Computed values

Calculations on ZrWMn₄ in No. 216 with HSE yield an average DOS within approximately ±0.2 eV of the Fermi level of 0.663 states/eV per atom. Calculations on Pt₂Co₃In₃ in No. 189 with r²SCAN yield a V/N of 16.9 Å³/atom. Calculations on VCo in No. 221 (uniaxial [111] strain of +3%, laterally clamped) with LDA yield an orbital magnetic moment of the most magnetic element of 0.035 μB, an E(ε) − E(0) of 10.66 meV/atom and a uniaxial stress (tension positive) of 10.02 GPa. With MACE-MPA-0 (machine-learned potential), we obtain for Sr₂Sn₃O₈ in No. 12 a formation enthalpy of -2.28 eV/atom. With HSE, we obtain for BaSrAl4O8 in P1 (remark: doubtful: it includes the strain energy of another functional's geometry) a formation enthalpy of -3.20 eV/atom. Calculations on CdBe₄S₂Se₃ in No. 44 with HSE yield a formation enthalpy of -0.92 eV/atom. With MACE-MPA-0 (machine-learned potential), we obtain for V8Ni in I4/mmm (remark: without LO-TO splitting) a top zone-centre optical mode of 245 cm-1. With TM, we obtain for Tl₂SnF₂Cl₄ in No. 12 (remark: doubtful: it includes the strain energy of another functional's geometry) a formation enthalpy of -1.55 eV/atom. Calculations on Ti₄InO₃ in No. 194 with MACE-MPA-0 (machine-learned potential) yield a formation enthalpy of -1.94 eV/atom. With MS-B86bl, we obtain for Cu2In in I4/mmm an average DOS within approximately ±0.2 eV of the Fermi level of 0.223 states/eV per atom and a mean Fermi velocity ⟨vF⟩ of 12.11 10⁵ m/s. With GGA-PBEsol, we obtain for Co6Li2CdSi3 in Cmmm (remark: without LO-TO splitting) a top zone-centre optical mode of 453 cm-1. Calculations on Ni₃AgCu₂In₂ in No. 160 with r²SCAN yield a volumetric mass density of 9.586 g/cm^3, a nearest-neighbor distance averaged over all atoms of 2.550 Å, a unit-cell parameter a of 4.272 Å, a lattice constant c of 21.07 Å and an average distance from the In site to its 14 nearest neighbors of 2.796 Å. With r²SCAN, we obtain for ordered ZnPbS₀.₅SeTe₀.₅ in No. 38 a formation enthalpy of -0.51 eV/atom. With r²SCAN, we obtain for MgTa₃Fe₈ in No. 160 a total magnetic moment per atom of 1.26 Bohr magnetons per atom. Calculations on C15 YNi₂ with optPBE-vdW yield an average DOS within approximately ±0.2 eV of the Fermi level of 0.526 states/eV per atom. With GGA-PBEsol, we obtain for ordered Hf₀.₂₅Zr₀.₇₅TiGe in No. 38 ((010) in-plane biaxial strain of -1.2%) a V/N of 17.2 Å³/atom. Calculations on ordered Cd₀.₅Hg₀.₅BeSe₂ in No. 121 with PET-OMat-S (machine-learned potential) yield a B0 of 56 GPa. With rVV10, we obtain for SrPb2Br6 in R-3m a V/N of 35.7 Å³/atom. Calculations on FeAuSb₄ in No. 10 ((001) plane strained biaxially by +3%, remaining dimensions unchanged) with PBEsol+DMFT yield a highest long-lived on-site d-electron moment in the paramagnetic (PM) phase of 0.614 μB, a max. instantaneous d moment of 1.761 μB and a quasiparticle mass renormalisation of 1.489. With GGA-PBEsol, we obtain for AsTe in No. 225 ([001], [110] shear strain component = +1.2%) an average DOS within approximately ±0.2 eV of the Fermi level of 0.496 states/eV per atom and a mean Fermi velocity ⟨vF⟩ of 15.75 10⁵ m/s. Calculations on wolframite indium orthotantalate in No. 13 (-1% axial strain in the [100] direction) with PET-OMat-S (machine-learned potential) yield an E(ε) − E(0) of 0.516 meV/atom and a uniaxial stress (tension positive) of -1.300 GPa. Calculations on Ca₂Ga₂O₅ in No. 46 with HSE yield a calculated bandgap of 3.97 eV. With rVV10, we obtain for C8H7BrO2 in P-1 (remark: doubtful) an average electron effective mass of 6.05 m_0. With OFR2, we obtain for Co₄ZnSi₃ in No. 146 ((0001) in-plane biaxial strain of -2.4%) a calculated bandgap of 0.00 eV.